orthorhombic La-Cu-Zn compound La3CuZn2 (space group Cmmm, no. 65) / DFT (r2SCAN) / absorptive part of the interband relative permittivity at 0.5 eV 63 / absorptive part of the interband relative permittivity at 0.75 eV 30 / absorptive part of the interband relative permittivity at 1 eV 26 / absorptive part of the interband relative permittivity at 1.25 eV 29 / absorptive part of the interband relative permittivity at 1.5 eV 26 / absorptive part of the interband relative permittivity at 2 eV 20